{"compound": "MnSn(CO)5Cl3(s)", "system": "molecular crystal, space group P21/c, 8 formula units per primitive cell", "method": "rev-vdW-DF2", "shortest intermolecular Sn···O distance [Å]": 3.71}